First-principles data

Crystal & Space group & Theory & Refractive index at 589 nm in a direction 14° from the b axis & Refractive index at 589 nm in a direction 31° from the a axis & Refractive index at 589 nm at 26° to the c axis \\
\hline
triclinic Rb4HgP2S8 & P-1, triclinic & r2SCAN+rVV10 shifted to the HSE06 gap & 2.05 & 2.08 & 2.27 \\